Simulation summary

cubic perovskite cesium cadmium fluoride by PBEsol (remark: without LO-TO splitting) -> highest phonon wavenumber at q = 0 (without LO–TO splitting) 374 cm-1
rock-salt NbC (Fm-3m), at 6 GPa by LDA (remark: without LO-TO splitting) -> highest phonon wavenumber at q = 0 (without LO–TO splitting) 571 cm-1 [experiment: NbC (Fm-3m) at ambient pressure: zone-centre TO phonon 17 THz (zone-centre optical mode, TO and LO not distinguished)]
Ga2AlNAs2 (I-4m2) by PET-MAD-S 1.6 (machine-learned potential) (remark: without LO-TO splitting) -> highest phonon wavenumber at q = 0 (without LO–TO splitting) 489 cm-1
Cr3Sn (Pm-3n) by PBEsol (remark: without LO-TO splitting) -> highest phonon wavenumber at q = 0 (without LO–TO splitting) 300 cm-1